compound	space group	system	method	remark	result
Mo3Si	Pm-3n	S trapped at a vacancy of Mo, S next to 6 Mo and 3 Si	r2SCAN+rVV10 on rescaled r2SCAN geometries	not checked against measurements	vacancy trapping energy of interstitial sulfur neglecting zero-point energy (positive when trapping is favorable) 5.92 eV; S–vacancy binding energy (relative to interstitial S, positive for attraction, with r2SCAN ZPE correction) 5.95 eV
ZrN	No. 225	S bound to the N vacancy, S next to 6 Zr	PBEsol on rescaled r2SCAN geometries	not checked against measurements; the lowest interstitial has a host atom off its site, which may take a high barrier to reach; in the undisturbed crystal it would dissolve less, bind to vacancies much more strongly and perhaps move faster; the small cell strains the interstitial, raising its energy	vacancy trapping energy of interstitial sulfur neglecting zero-point energy (positive when trapping is favorable) 6.16 eV; S–vacancy binding energy (relative to interstitial S, positive for attraction, with r2SCAN ZPE correction) 6.16 eV
Ta	No. 229	bound vacancy–sulfur pair, S next to 5 Ta	r²SCAN	not checked against measurements	vacancy trapping energy of interstitial sulfur neglecting zero-point energy (positive when trapping is favorable) 2.56 eV; E_bind(S_i–vacancy) incl. ZPE (attraction positive) 2.60 eV
WSi2	No. 139	S bound to the W vacancy, S next to 5 Si	r2SCAN+rVV10 on rescaled r2SCAN geometries	not checked against measurements	vacancy trapping energy of interstitial sulfur neglecting zero-point energy (positive when trapping is favorable) 5.23 eV; S–vacancy binding energy (relative to interstitial S, positive for attraction, with r2SCAN ZPE correction) 5.26 eV
ScAl	No. 221	S bound to the Al vacancy, S next to 1 Al and 4 Sc	r²SCAN	not checked against measurements	vacancy trapping energy of interstitial sulfur neglecting zero-point energy (positive when trapping is favorable) 1.47 eV; E_bind(S_i–vacancy) incl. ZPE (attraction positive) 1.48 eV
Ni3Si	Pm-3m	S trapped at a vacancy of Ni, S next to 11 Ni and 1 Si, one Si atom moved from its own site to a site of Ni	r²SCAN	not checked against measurements; the small cell strains the interstitial, raising its energy	vacancy trapping energy of interstitial sulfur neglecting zero-point energy (positive when trapping is favorable) 3.58 eV; E_bind(S_i–vacancy) incl. ZPE (attraction positive) 3.61 eV